Computed values

## dissociation step *Mo(CH2CHCHCH2)(CH2CHCHCH) → *Mo(CH2CHCHCH2) + *CH2CHCHCH on the (110) facet of Mo
rev-vdW-DF2 results
molybdenum-carbon distance in the activated complex (bond being broken): 3.31 angstrom
abs(ν_imag) at the TS, rigid slab: 71 cm⁻¹
net charge on the adsorbate at the saddle point (Bader partitioning): -2.54 e
ZPE correction to the forward barrier: -0.05 eV